Q: What does HSE06 give for HfPtPdAu in I-4m2, No. 119?
A: The lowest zone-center optical phonon frequency (negative if imaginary) is 106.2 cm^-1.